Computed values

Task: estimate the LDA on r²SCAN+rVV10 geometries result for a free-standing (-111) film of 6 cation layers cut from monoclinic (P21/c) HfO2 (with 2 H2O taken up on each face, doped with 2 Y for Hf and 1 O vacancy per 44 Å² cell, dopants in the outermost cation layer) (remark: the same calculation in r2SCAN+rVV10 missed its lab check; includes a lasting rearrangement of the host).
Answer: energy change on moving Y from the middle of the film to this layer (negative if favorable) -0.868 eV per Y